DFT results

r2SCAN+rVV10 run on NbMgCsO4 in F-43m, No. 216 finished: volume per atom = 23.1 Å^3/atom